Calculated properties

With r2SCAN+rVV10, we obtain for C22H20F4I2N4O2 in P-1 an average Bader volume of C of 9.4 Å³, an average Bader volume of H of 5.9 Å³, an average Bader volume of O of 17.9 Å³, an average Bader volume of N of 13.9 Å³, an average Bader volume of I of 40.6 Å³ and an average Bader volume of F of 14.9 Å³.
Calculations on BaPd5Si2 in Immm with r2SCAN meta-GGA yield an average Bader volume of Ba of 24.2 Å³, an average Bader volume of Pd of 19.0 Å³ and an average Bader volume of Si of 12.5 Å³.
With r2SCAN meta-GGA, we obtain for Ni₃Y₇ in P6₃mc an average Bader volume of Y of 22.6 Å³ and an average Bader volume of Ni of 31.9 Å³.
With r2SCAN+rVV10, we obtain for (BrF4)(AsF6) in P-1 an average Bader volume of As of 5.1 Å³, an average Bader volume of Br of 9.7 Å³ and an average Bader volume of F of 14.5 Å³.
With r2SCAN+rVV10, we obtain for C₂₆H₂₄N₂O₆ in P1̄ an average Bader volume of C of 10.3 Å³, an average Bader volume of H of 5.8 Å³, an average Bader volume of O of 15.3 Å³ and an average Bader volume of N of 9.8 Å³.
With r2SCAN meta-GGA, we obtain for IrSbY₂ in Amm2 an average Bader volume of Y of 16.0 Å³, an average Bader volume of Ir of 32.4 Å³ and an average Bader volume of Sb of 32.6 Å³.
Calculations on SrLaCoO4 in Cmcm with r2SCAN+U yield an average Bader volume of Sr of 15.4 Å³, an average Bader volume of La of 17.8 Å³, an average Bader volume of Co of 7.0 Å³ and an average Bader volume of O of 12.2 Å³.
Calculations on orthorhombic O₃SmV with r2SCAN+U yield an average Bader volume of Sm of 14.6 Å³, an average Bader volume of V of 7.6 Å³ and an average Bader volume of O of 12.0 Å³.